Relaxed structures from a DFT study of interstitial Cu at the coherent twin boundary on (111) in BP (F-43m); a rotation twin

They can include metastable forms, forms that only their symmetry keeps from distorting, and reference structures, such as a clean host or a free molecule. Many lattices were held, and may come from another functional. Learned potentials proposed many of the starting structures, and made any amorphous part.

A periodic cell with the fault and a point defect at one site (168 B, 1 Cu and 168 P atoms, charge +1), relaxed in r2SCAN:
337
Lattice="9.6139 -5.5506 0 0 11.1011 0 0 0 36.678" pbc="T T T"
P 9.611 -5.55 1.926
P 8.008 -2.774 1.926
P 3.202 0 1.927
P 6.406 0.001 1.926
P 9.61 0.001 1.926
P 1.599 2.776 1.927
P 4.804 2.776 1.927
P 8.009 2.776 1.926
P 3.202 5.551 1.926
P 6.407 5.551 1.926
P 1.599 8.326 1.926
P 4.804 8.326 1.926
B 6.406 -3.7 2.58
B 9.61 -3.699 2.58
B 4.804 -0.925 2.58
B 8.008 -0.924 2.579
B 3.202 1.851 2.581
B 6.407 1.851 2.58
B 9.611 1.851 2.58
B 1.599 4.627 2.58
B 4.805 4.627 2.58
B 8.009 4.627 2.579
B 3.202 7.4 2.579
B 1.599 10.176 2.58
P 6.406 -3.699 4.539
P 9.609 -3.699 4.539
P 4.804 -0.926 4.539
P 8.007 -0.923 4.539
P 3.202 1.851 4.542
P 6.408 1.852 4.539
P 9.611 1.851 4.54
P 1.598 4.628 4.539
P 4.805 4.628 4.539
P 8.01 4.628 4.539
P 3.202 7.4 4.539
P 1.599 10.175 4.539
B 8.008 -4.624 5.195
B 6.406 -1.85 5.195
B 9.608 -1.847 5.191
B 1.597 0.925 5.191
B 4.806 0.925 5.192
B 8.01 0.927 5.195
B 3.202 3.704 5.191
B 6.409 3.703 5.191
B 9.611 3.7 5.195
B 1.599 6.477 5.195
B 4.805 6.477 5.195
B 3.202 9.249 5.191
P 9.604 -1.844 7.149
P 1.593 0.923 7.149
P 4.81 0.923 7.149
P 3.201 3.709 7.149
P 6.413 3.706 7.149
P 3.201 9.244 7.148
P 6.407 -1.851 7.155
P 8.011 0.927 7.155
P 9.61 3.699 7.155
P 1.598 6.479 7.155
P 4.806 6.479 7.155
P 8.006 6.478 7.155
B 4.805 -2.773 7.816
B 8.008 -2.775 7.816
B 3.202 -0.003 7.785
B 6.413 -0.002 7.809
B 9.612 0.003 7.816
B 1.596 2.779 7.786
B 4.808 2.779 7.786
B 8.009 2.776 7.816
B 9.604 5.548 7.809
B 3.202 5.56 7.809
B 6.406 5.553 7.816
B 1.598 8.327 7.816
P 4.811 -2.778 9.805
P 8.002 -2.777 9.805
P 3.203 -0.069 9.753
P 6.443 -0.019 9.793
P 9.611 0.009 9.805
P 1.539 2.812 9.753
P 4.866 2.812 9.753
P 8.016 2.774 9.805
P 9.577 5.532 9.792
P 3.203 5.592 9.793
P 6.408 5.56 9.805
P 1.594 8.323 9.805
B 1.529 0.886 10.441
B 4.876 0.886 10.441
B 3.203 3.784 10.441
B 8.002 -4.621 10.473
B 6.408 -1.856 10.473
B 9.585 -1.833 10.475
B 8.017 0.93 10.473
B 6.433 3.717 10.475
B 9.611 3.694 10.473
B 1.594 6.482 10.473
B 4.811 6.482 10.473
B 3.202 9.222 10.475
Cu 3.201 1.85 11.144
P 6.414 -1.856 12.436
P 9.608 -1.846 12.436
P 8.02 0.925 12.436
P 6.411 3.704 12.436
P 9.605 3.694 12.436
P 1.596 6.488 12.436
P 4.809 6.488 12.436
P 7.999 6.476 12.436
P 3.203 9.249 12.436
P 1.536 0.89 12.489
P 4.869 0.89 12.489
P 3.203 3.776 12.489
B 6.407 -3.698 13.096
B 9.584 -3.689 13.107
B 4.81 -0.952 13.107
B 8.009 -0.923 13.095
B 6.435 1.862 13.107
B 9.612 1.852 13.096
B 1.578 4.647 13.107
B 4.827 4.647 13.107
B 8.01 4.628 13.095
B 3.203 7.402 13.095
B 1.595 10.149 13.107
B 3.203 1.852 13.188
P 6.408 -3.699 15.061
P 9.605 -3.696 15.069
P 4.807 -0.931 15.069
P 8.01 -0.923 15.06
P 3.203 1.852 15.106
P 6.415 1.854 15.069
P 9.612 1.852 15.061
P 1.595 4.632 15.069
P 4.811 4.632 15.069
P 8.01 4.627 15.06
P 3.203 7.402 15.06
P 1.599 10.171 15.069
B 9.611 -5.55 15.715
B 8.006 -2.771 15.718
B 3.203 -0.007 15.723
B 6.409 0.001 15.715
B 9.608 0.004 15.718
B 1.594 2.781 15.723
B 4.813 2.781 15.723
B 8.014 2.779 15.718
B 3.203 5.554 15.715
B 6.412 5.555 15.718
B 1.601 8.323 15.718
B 4.805 8.323 15.718
P 9.612 -5.549 17.678
P 8.008 -2.773 17.68
P 3.203 -0.002 17.684
P 6.409 0.001 17.678
P 9.611 0.003 17.68
P 1.598 2.779 17.684
P 4.809 2.779 17.684
P 8.012 2.778 17.68
P 3.203 5.553 17.678
P 6.41 5.553 17.68
P 1.601 8.325 17.68
P 4.806 8.325 17.68
B 8.011 -4.623 18.331
B 6.407 -1.849 18.331
B 9.61 -1.847 18.332
B 1.6 0.926 18.33
B 4.807 0.926 18.33
B 8.01 0.928 18.331
B 3.203 3.703 18.33
B 6.411 3.703 18.332
B 1.6 6.476 18.331
B 4.806 6.476 18.331
B 3.203 9.249 18.332
B 0 9.253 18.33
P 8.011 -4.624 20.292
P 3.204 -1.85 20.293
P 6.408 -1.849 20.292
P 9.612 -1.848 20.293
P 1.601 0.926 20.292
P 4.806 0.926 20.292
P 8.01 0.927 20.292
P 3.204 3.702 20.292
P 6.409 3.702 20.293
P 1.601 6.476 20.292
P 4.806 6.476 20.292
P -0.001 9.252 20.292
B 6.408 -3.699 20.943
B 9.613 -3.699 20.943
B 1.601 -0.924 20.943
B 4.806 -0.924 20.943
B 8.01 -0.924 20.944
B 3.204 1.851 20.942
B 6.408 1.852 20.943
B 9.613 1.851 20.943
B 1.601 4.627 20.943
B 4.806 4.627 20.943
B 8.011 4.627 20.944
B 3.204 7.401 20.944
P 6.408 -3.699 22.904
P 1.602 -0.924 22.905
P 4.806 -0.924 22.905
P 8.01 -0.924 22.905
P -0.001 1.851 22.905
P 3.204 1.851 22.904
P 6.408 1.851 22.905
P 1.602 4.626 22.905
P 4.806 4.626 22.905
P 8.011 4.626 22.905
P -0.001 7.402 22.904
P 3.204 7.401 22.905
B 4.806 -2.775 23.555
B 8.011 -2.774 23.555
B -0.001 0.001 23.556
B 3.204 0.001 23.555
B 6.408 0.001 23.556
B 1.601 2.776 23.556
B 4.806 2.776 23.555
B 8.011 2.776 23.555
B -0.001 5.551 23.555
B 3.204 5.551 23.556
B 6.409 5.551 23.555
B 1.601 8.326 23.555
P 4.806 -2.775 25.515
P 8.011 -2.775 25.515
P -0.001 0 25.515
P 3.204 0 25.515
P 6.408 0.001 25.515
P 1.601 2.776 25.515
P 4.806 2.776 25.515
P 8.011 2.776 25.515
P -0.001 5.551 25.515
P 3.204 5.551 25.515
P 6.409 5.551 25.515
P 1.601 8.326 25.515
B 8.011 -4.625 26.168
B 3.204 -1.85 26.168
B 6.408 -1.85 26.168
B 1.601 0.925 26.168
B 4.806 0.925 26.168
B 8.011 0.925 26.168
B -0.001 3.701 26.168
B 3.204 3.701 26.168
B 6.408 3.701 26.168
B 9.613 3.701 26.168
B 1.601 6.476 26.168
B 4.806 6.476 26.168
P 8.01 -4.625 28.152
P 3.203 -1.85 28.152
P 6.408 -1.85 28.152
P 9.612 -1.85 28.152
P 1.601 0.925 28.152
P 4.805 0.925 28.152
P 8.01 0.925 28.152
P 3.203 3.7 28.152
P 6.408 3.701 28.152
P 9.612 3.701 28.152
P 1.601 6.476 28.152
P 4.805 6.476 28.152
B 9.612 -5.55 28.809
B 4.806 -2.775 28.809
B 8.01 -2.775 28.809
B 3.203 0 28.809
B 6.408 0 28.809
B 9.612 0 28.809
B 1.601 2.775 28.809
B 4.806 2.775 28.809
B 8.01 2.775 28.809
B 3.203 5.551 28.809
B 6.408 5.551 28.809
B 1.601 8.326 28.809
P 8.01 -2.775 30.767
P 3.203 0 30.767
P 6.407 0 30.767
P 9.612 0 30.767
P 1.601 2.775 30.767
P 4.805 2.775 30.767
P 8.01 2.775 30.767
P 3.203 5.55 30.767
P 6.407 5.551 30.767
P 9.612 5.55 30.767
P 1.6 8.326 30.767
P 4.805 8.326 30.767
B 9.612 -3.7 31.419
B 1.601 -0.925 31.419
B 4.805 -0.925 31.419
B 8.01 -0.925 31.419
B 3.203 1.85 31.419
B 6.407 1.85 31.419
B 9.612 1.85 31.419
B 1.601 4.625 31.419
B 4.805 4.625 31.419
B 8.01 4.625 31.419
B 3.203 7.401 31.419
B 6.407 7.401 31.419
P 9.612 -3.7 33.379
P 4.805 -0.925 33.379
P 8.009 -0.925 33.379
P 3.202 1.85 33.379
P 6.407 1.85 33.379
P 9.612 1.85 33.379
P 1.6 4.625 33.379
P 4.805 4.625 33.379
P 8.009 4.625 33.379
P 3.202 7.401 33.379
P 6.407 7.401 33.379
P 1.6 10.176 33.379
B 6.407 -1.85 34.031
B 9.612 -1.85 34.032
B 1.6 0.925 34.032
B 4.805 0.925 34.031
B 8.009 0.925 34.031
B 3.202 3.7 34.032
B 6.407 3.7 34.031
B 9.612 3.7 34.031
B 1.6 6.476 34.031
B 4.805 6.476 34.031
B 8.009 6.476 34.031
B 3.202 9.251 34.032
P 8.009 -4.625 35.991
P 6.407 -1.85 35.991
P 9.611 -1.85 35.992
P 1.6 0.926 35.992
P 4.804 0.925 35.991
P 8.009 0.925 35.991
P 3.202 3.701 35.992
P 6.407 3.701 35.992
P 9.611 3.701 35.991
P 1.6 6.476 35.991
P 4.804 6.476 35.991
P 3.202 9.251 35.992
B 9.612 -5.55 36.644
B 8.009 -2.775 36.644
B 3.202 0 36.645
B 6.406 0 36.644
B 9.611 0 36.644
B 1.6 2.776 36.645
B 4.804 2.776 36.645
B 8.009 2.776 36.644
B 3.202 5.551 36.644
B 6.407 5.551 36.644
B 1.6 8.326 36.644
B 4.804 8.326 36.644

A periodic cell with the fault and a point defect at one site (168 B, 1 Cu and 168 P atoms, charge +1), relaxed in r2SCAN:
337
Lattice="9.6139 -5.5506 0 0 11.1011 0 0 0 36.678" pbc="T T T"
P 8.009 -2.777 1.927
P 0.002 0.001 1.922
P 3.201 -0.01 1.918
P 6.408 -0.01 1.918
P 9.608 0.001 1.922
P 1.593 2.777 1.918
P 4.805 2.773 1.923
P 8.017 2.777 1.918
P 3.196 5.554 1.918
P 6.414 5.554 1.918
P 1.6 8.324 1.927
P 4.805 8.319 1.922
B 9.611 -3.702 2.584
B 4.805 -0.934 2.576
B 8.01 -0.928 2.584
B 3.196 1.845 2.555
B 6.413 1.845 2.555
B 1.594 4.627 2.576
B 4.805 4.631 2.555
B 8.015 4.627 2.576
B -0.001 7.399 2.584
B 3.202 7.4 2.584
B 6.408 7.4 2.584
B 1.599 10.173 2.584
P 6.414 -3.697 4.549
P 9.605 -3.698 4.549
P 4.805 -0.968 4.535
P 8.01 -0.934 4.549
P 3.139 1.812 4.5
P 6.472 1.812 4.5
P 1.564 4.645 4.535
P 8.046 4.645 4.536
P 4.805 4.698 4.501
P 0.005 7.403 4.549
P 3.197 7.404 4.549
P 1.6 10.167 4.549
B 8.012 -4.619 5.212
B 6.413 -1.857 5.212
B 9.605 -1.854 5.212
B 4.805 0.837 5.182
B 1.574 0.908 5.216
B 8.037 0.908 5.216
B 3.129 3.742 5.182
B 6.482 3.742 5.183
B 1.599 6.482 5.212
B 4.805 6.506 5.216
B 0.006 9.247 5.212
B 3.197 9.245 5.212
Cu 4.806 2.772 5.853
P 8.017 -4.619 7.177
P 6.411 -1.861 7.177
P 9.602 -1.849 7.176
P 1.597 0.922 7.179
P 4.805 0.852 7.227
P 8.013 0.922 7.179
P 3.141 3.735 7.227
P 6.469 3.735 7.227
P 1.594 6.482 7.177
P 4.805 6.479 7.179
P 3.199 9.24 7.177
P 0.008 9.252 7.177
B 4.805 -2.775 7.838
B 8.01 -2.776 7.837
B 3.182 -0.02 7.85
B 6.429 -0.02 7.85
B 1.574 2.765 7.85
B 8.037 2.765 7.85
B -0.001 5.549 7.838
B 9.611 5.549 7.838
B 3.197 5.577 7.85
B 6.414 5.577 7.85
B 1.601 8.325 7.837
B 4.805 2.775 7.92
P 4.805 -2.774 9.826
P 8.01 -2.776 9.825
P 3.197 -0.005 9.834
P 6.414 -0.005 9.834
P 1.594 2.771 9.834
P 8.017 2.771 9.834
P 0 5.549 9.826
P 9.611 5.549 9.826
P 3.203 5.558 9.834
P 6.408 5.557 9.834
P 1.601 8.325 9.825
P 4.805 2.775 9.867
B 8.012 -4.624 10.487
B 6.409 -1.854 10.487
B 9.609 -1.85 10.487
B 1.597 0.922 10.489
B 4.805 0.917 10.49
B 8.014 0.922 10.489
B 3.197 3.703 10.49
B 6.414 3.703 10.49
B 1.599 6.477 10.487
B 4.805 6.48 10.489
B 3.202 9.247 10.487
B 0.001 9.251 10.487
P 8.011 -4.625 12.446
P 6.408 -1.852 12.446
P 9.611 -1.85 12.446
P 1.599 0.924 12.448
P 4.805 0.921 12.449
P 8.011 0.924 12.448
P 3.2 3.702 12.449
P 6.41 3.702 12.45
P 1.6 6.476 12.446
P 4.805 6.477 12.448
P 3.203 9.249 12.446
P 0 9.251 12.446
B 9.612 -3.7 13.098
B 4.805 -0.928 13.098
B 8.009 -0.926 13.098
B 3.202 1.849 13.096
B 6.408 1.849 13.096
B 9.612 1.85 13.098
B 1.598 4.626 13.098
B 4.805 4.626 13.096
B 8.012 4.626 13.098
B 3.202 7.4 13.098
B 6.408 7.4 13.098
B 1.601 10.175 13.098
P 9.612 -3.7 15.059
P 4.805 -0.926 15.059
P 8.009 -0.926 15.059
P 3.203 1.85 15.059
P 6.408 1.85 15.059
P 9.612 1.85 15.059
P 1.6 4.626 15.059
P 4.805 4.625 15.059
P 8.01 4.626 15.059
P 3.202 7.4 15.059
P 6.408 7.4 15.059
P 1.601 10.176 15.059
B 9.612 -5.551 15.71
B 8.01 -2.776 15.71
B 3.203 -0.001 15.709
B 6.407 -0.001 15.709
B 9.611 0 15.71
B 1.6 2.775 15.71
B 4.805 2.775 15.709
B 8.01 2.775 15.71
B 3.202 5.55 15.709
B 6.407 5.55 15.71
B 1.6 8.326 15.71
B 4.805 8.325 15.71
P 8.009 -2.776 17.671
P 3.203 0 17.671
P 6.407 0 17.671
P 9.611 0 17.671
P 1.6 2.775 17.671
P 4.805 2.775 17.671
P 8.009 2.775 17.671
P 3.202 5.55 17.671
P 6.407 5.55 17.671
P 9.612 5.55 17.671
P 1.6 8.326 17.671
P 4.805 8.325 17.671
B 6.407 -1.851 18.322
B 9.611 -1.851 18.322
B 1.6 0.925 18.322
B 4.805 0.925 18.322
B 8.009 0.925 18.322
B 3.202 3.7 18.322
B 6.407 3.7 18.322
B 9.612 3.7 18.322
B 1.6 6.475 18.322
B 4.805 6.475 18.322
B 8.009 6.475 18.322
B 3.202 9.251 18.322
P 6.407 -1.851 20.284
P 9.611 -1.851 20.283
P 1.6 0.925 20.283
P 4.804 0.925 20.283
P 8.009 0.925 20.283
P 3.202 3.7 20.283
P 6.407 3.7 20.283
P 9.611 3.7 20.284
P 1.6 6.475 20.284
P 4.804 6.475 20.283
P 8.009 6.475 20.284
P 3.202 9.25 20.283
B 9.611 -3.701 20.935
B 4.804 -0.926 20.935
B 8.009 -0.926 20.935
B 3.202 1.85 20.935
B 6.407 1.85 20.935
B 9.611 1.85 20.935
B 1.6 4.625 20.935
B 4.804 4.625 20.935
B 8.009 4.625 20.935
B 3.202 7.4 20.935
B 6.407 7.4 20.935
B 1.6 10.176 20.935
P 9.611 -3.701 22.896
P 4.804 -0.926 22.896
P 8.009 -0.925 22.896
P 3.202 1.85 22.896
P 6.407 1.85 22.896
P 9.611 1.85 22.896
P 1.6 4.625 22.896
P 4.804 4.625 22.896
P 8.009 4.625 22.896
P 3.202 7.4 22.896
P 6.407 7.4 22.896
P 1.6 10.176 22.896
B 8.009 -2.776 23.547
B 3.202 -0.001 23.548
B 6.406 -0.001 23.547
B 9.611 -0.001 23.547
B 1.6 2.775 23.548
B 4.804 2.775 23.547
B 8.009 2.775 23.547
B 3.202 5.55 23.547
B 6.406 5.55 23.547
B 9.611 5.55 23.547
B 1.6 8.325 23.547
B 4.804 8.325 23.547
P 8.009 -2.776 25.507
P 3.202 -0.001 25.507
P 6.407 -0.001 25.507
P 9.611 -0.001 25.507
P 1.6 2.774 25.507
P 4.804 2.774 25.507
P 8.009 2.774 25.507
P 3.202 5.55 25.507
P 6.407 5.55 25.507
P 9.611 5.55 25.507
P 1.6 8.325 25.507
P 4.804 8.325 25.507
B 6.406 -1.851 26.16
B 9.611 -1.851 26.161
B 1.599 0.924 26.16
B 4.804 0.924 26.16
B 8.009 0.924 26.16
B 3.202 3.699 26.16
B 6.406 3.699 26.16
B 9.611 3.699 26.16
B 1.599 6.475 26.16
B 4.804 6.475 26.16
B 8.009 6.475 26.16
B 3.202 9.25 26.161
P 6.406 -1.852 28.144
P 9.611 -1.852 28.144
P 1.599 0.924 28.144
P 4.804 0.924 28.144
P 8.009 0.924 28.144
P 3.202 3.699 28.144
P 6.406 3.699 28.144
P 9.611 3.699 28.144
P 1.599 6.474 28.144
P 4.804 6.474 28.144
P 8.009 6.474 28.144
P 3.202 9.25 28.144
B 8.009 -2.777 28.802
B 3.202 -0.001 28.802
B 6.406 -0.001 28.802
B 9.611 -0.001 28.802
B 1.6 2.774 28.802
B 4.804 2.774 28.802
B 8.009 2.774 28.802
B 3.202 5.549 28.802
B 6.406 5.549 28.802
B 9.611 5.549 28.802
B 1.599 8.324 28.802
B 4.804 8.324 28.802
P 8.009 -2.777 30.759
P 3.202 -0.002 30.759
P 6.406 -0.002 30.759
P 9.611 -0.002 30.759
P 1.6 2.774 30.759
P 4.804 2.773 30.759
P 8.009 2.774 30.759
P 3.202 5.549 30.759
P 6.406 5.549 30.759
P 9.611 5.549 30.759
P 1.599 8.324 30.759
P 4.804 8.324 30.759
B 9.611 -3.702 31.412
B 4.804 -0.927 31.413
B 8.009 -0.927 31.412
B 3.202 1.849 31.412
B 6.406 1.848 31.412
B 9.611 1.849 31.412
B 1.6 4.624 31.413
B 4.804 4.624 31.412
B 8.009 4.624 31.412
B 3.202 7.399 31.412
B 6.407 7.399 31.412
B 1.6 10.174 31.412
P 9.611 -3.702 33.372
P 4.804 -0.928 33.373
P 8.008 -0.927 33.372
P 3.202 1.848 33.372
P 6.406 1.848 33.372
P 9.611 1.849 33.372
P 1.599 4.624 33.373
P 4.804 4.623 33.372
P 8.009 4.624 33.373
P 3.202 7.398 33.372
P 6.407 7.398 33.372
P 1.6 10.174 33.372
B 6.407 -1.853 34.025
B 9.61 -1.852 34.025
B 1.6 0.923 34.025
B 4.804 0.923 34.026
B 8.009 0.923 34.025
B 3.202 3.698 34.026
B 6.407 3.698 34.026
B 9.612 3.699 34.025
B 1.599 6.474 34.025
B 4.804 6.473 34.025
B 8.01 6.474 34.025
B 3.202 9.248 34.025
P 6.407 -1.855 35.985
P 9.609 -1.851 35.985
P 1.6 0.923 35.985
P 4.804 0.922 35.986
P 8.009 0.923 35.985
P 3.201 3.699 35.986
P 6.408 3.699 35.986
P 1.598 6.475 35.985
P 4.804 6.473 35.985
P 8.011 6.475 35.985
P 0 9.25 35.985
P 3.202 9.247 35.985
B 8.009 -2.777 36.643
B 3.202 -0.005 36.638
B 6.407 -0.005 36.638
B 9.61 -0.001 36.64
B 1.597 2.775 36.638
B 4.805 2.773 36.64
B 8.012 2.775 36.638
B 3.2 5.55 36.637
B 6.409 5.55 36.638
B 1.6 8.324 36.642
B 4.805 8.322 36.64
B -0.001 11.1 36.64
